First-principles data

According to PBEsol at r2SCAN's lattice, the Cl<sub>O</sub> defect in β-gallia (charge +1, at a 3-fold site of O, Cs symmetry, atom: the defect's Cl, with 3 Ga and 2 O as neighbours) has a largest wavenumber from the one-atom partial Hessian (rest of the lattice frozen) of 330 cm⁻¹. According to DFT-r2SCAN, the N<sub>B</sub>–Vac<sub>B</sub> pair in h-boron nitride (at the measured lattice, charge +2, C2v symmetry, atom: the other of the defect's two N, with 1 N and 2 B as neighbours) (remark: the defect's name may not fit its relaxed structure) has a largest wavenumber from the one-atom partial Hessian (rest of the lattice frozen) of 1033 cm⁻¹, a ν̃_E (intermediate-stiffness axis, all other atoms fixed) of 968 cm⁻¹ and an Einstein wavenumber along the softest principal axis (all other atoms fixed) of 420 cm⁻¹. At the DFT-r2SCAN level, the P<sub>Si</sub>–Ti<sub>Si</sub> pair in 4H-silicon carbide (4H polytype, charge +1, C1 symmetry, atom: the defect's P, with 4 C as neighbours) shows a largest wavenumber from the one-atom partial Hessian (rest of the lattice frozen) of 531 cm⁻¹, a ν̃_E (intermediate-stiffness axis, all other atoms fixed) of 513 cm⁻¹ and an Einstein wavenumber along the softest principal axis (all other atoms fixed) of 507 cm⁻¹. At the DFT-r2SCAN level, Si on Ge's site next to Si on Ge's site in diamond-cubic Ge [Fd-3m] (at the measured lattice, charge 0, D3d symmetry, atom: the other of the defect's two Si, with 1 Si and 3 Ge as neighbours) shows a largest wavenumber from the one-atom partial Hessian (rest of the lattice frozen) of 353 cm⁻¹, a ν̃_E (intermediate-stiffness axis, all other atoms fixed) of 345 cm⁻¹ and an Einstein wavenumber along the softest principal axis (all other atoms fixed) of 344 cm⁻¹.